When C substituting for N (site 1 of 3) in HfZrNbN3 in C2 (1 in 15) is calculated with PBE, the substitution energy is 1.2 eV.

We ran PBEsol on Sb incorporated on the Si sublattice (site 1 of 2) in GeSi3O8 in C2 (on 1 of 12 sublattice sites) and found that its substitution energy is 6.5 eV.